Simulation summary

r2SCAN meta-GGA run on TaFe₂ (Fd3̄m) finished: magnetisation = 1.20 T, spin polarisation at Fermi level = 41 %
r2SCAN+rVV10 run on KU₂Se₆ (Immm) finished: magnetisation = 0.20 T, spin polarisation at Fermi level = 30 %
r2SCAN+rVV10 run on Ba₆P₂SBr₂ (C2/m) finished: magnetisation = 0.025 T, spin polarisation at Fermi level = -19 %
r2SCAN meta-GGA run on Ba₆PtIn₂ (P2₁/c) finished: magnetisation = 0.055 T, spin polarisation at Fermi level = -94 %
r2SCAN meta-GGA run on LaPaV₂O₈ (I4̄) finished: magnetisation = 0.15 T
r2SCAN meta-GGA run on CaLa₄Ru₂ (P2₁/m) finished: magnetisation = 0.030 T, spin polarisation at Fermi level = 1 %
r2SCAN meta-GGA run on YFe₁₁Si (C2/m) finished: magnetisation = 1.88 T, spin polarisation at Fermi level = -47 %
r2SCAN meta-GGA run on Sr₂LaPtO₆ (P2₁/c) finished: magnetisation = 0.079 T, spin polarisation at Fermi level = -98 %
r2SCAN meta-GGA run on Ba₄ZnGa₃ (Pmm2) finished: magnetisation = 0.036 T, spin polarisation at Fermi level = -7 %
r2SCAN+U run on LiCu₂MnCl₆ (C2/c) finished: magnetisation = 0.22 T, spin polarisation at Fermi level = 100 %
r2SCAN+U+rVV10 run on CsMnRhCl₆ (P312) finished: magnetisation = 0.22 T
r2SCAN meta-GGA run on RhPt₁₂Sn₃ (P4/mmm) finished: magnetisation = 0.15 T, spin polarisation at Fermi level = -19 %
r2SCAN+rVV10 run on USI₃ (Imma) finished: magnetisation = 0.058 T
r2SCAN meta-GGA run on Rb₄AuO₄ (I4/m) finished: magnetisation = 0.061 T
r2SCAN+rVV10 run on C₈H₁₁ClCuN₂O₃S (P1̄) finished: magnetisation = 0.045 T
r2SCAN meta-GGA run on VRh₂Pt₃ (Fddd) finished: magnetisation = 0.046 T, spin polarisation at Fermi level = 10 %
r2SCAN+rVV10 run on HgIn₂NpCl₆ (R3) finished: magnetisation = 0.10 T
r2SCAN meta-GGA run on GdB2 (P6/mmm) finished: magnetisation = 2.31 T, spin polarisation at Fermi level = -37 %
r2SCAN meta-GGA run on LaSc₅In₄ (P4/mmm) finished: magnetisation = 0.006 T, spin polarisation at Fermi level = -13 %
r2SCAN meta-GGA run on antiperovskite Co₃CuN finished: magnetisation = 1.11 T, spin polarisation at Fermi level = -50 %
r2SCAN+U run on BaNiPuO₆ (P2₁/c) finished: magnetisation = 0.084 T
r2SCAN meta-GGA run on PuMgBe₂H₈ (P3̄) finished: magnetisation = 0.62 T, spin polarisation at Fermi level = 100 %
r2SCAN+U+rVV10 run on Rb₂MnI₂Cl₄ (I4/mmm) finished: magnetisation = 0.13 T
r2SCAN meta-GGA run on LaScGe (P4/nmm) finished: magnetisation = 0.26 T, spin polarisation at Fermi level = 13 %
r2SCAN meta-GGA run on ScTi₂Pd₃ (Cmmm) finished: magnetisation = 0.027 T, spin polarisation at Fermi level = 8 %
r2SCAN+rVV10 run on BaYbAsBr (R3m) finished: magnetisation = 0.005 T, spin polarisation at Fermi level = -72 %
r2SCAN+rVV10 run on Fr₂NaYbAt₆ (Fm3̄m) finished: magnetisation = 0.021 T, spin polarisation at Fermi level = -70 %
r2SCAN+rVV10 run on Ac₆MnGe₂S₁₄ (P3) finished: magnetisation = 0.10 T
r2SCAN meta-GGA run on LaCo₅P₃ (Cmcm) finished: magnetisation = 0.32 T, spin polarisation at Fermi level = 32 %
r2SCAN+U+rVV10 run on Rb₅CrCl₈ (Cmmm) finished: magnetisation = 0.067 T
r2SCAN meta-GGA run on LuNi₅Sn (Pnma) finished: magnetisation = 0.14 T, spin polarisation at Fermi level = -22 %
r2SCAN meta-GGA run on ZrPt₅Zn₄ (P4/mmm) finished: magnetisation = 0.034 T, spin polarisation at Fermi level = 5 %